DFT results

compound  space group  functional  result
RbCuIrBr6  C2  r2SCAN+rVV10  effective density of valence states at 300 K 4.2e+20 per cm³; distance to the next valence band of its spin 0.08 eV; distance to the valence top of the other spin 0.13 eV
BaMg2Bi2  I4/mmm  r2SCAN+rVV10  bulk over shear modulus 2.07; longitudinal sound speed 3.06 km/s; transverse sound speed 1.66 km/s; mean sound speed 1.85 km/s; Debye temperature 174 K; minimum lattice thermal conductivity 0.35 W/(m K)
V3Ga  P4/mmm  r²SCAN  nearest neighbours (V–Ga) 2.62 Å; nearest neighbours (V–V) 2.62 Å
Ta6VW5  Immm, orthorhombic  r²SCAN  plasma frequency 5.14 eV; rms Fermi velocity 4.98 ×10⁵ m/s; resistivity times mean free path 10.1 ×10⁻¹⁶ Ω m²; lowest plasma frequency 4.98 eV; highest plasma frequency 5.22 eV; resistivity times mean free path along best axis 9.82 ×10⁻¹⁶ Ω m²